Simulation summary

With r2SCAN molecular dynamics, we obtain for one impact of a neutral 15 eV Ar atom on unpassivated a-InGaZnO4 (incident along the normal, aimed at a point 0.1 Å from the highest In atom, on a line that passes 1.69 Å from O at the top and 0.10 Å from In 1.2 Å below the top, slab at 0 K) (remark: one trajectory, not a mean; a learned potential made the glass) a greatest recoil energy of any of the slab's Zn atoms of 0.26 eV.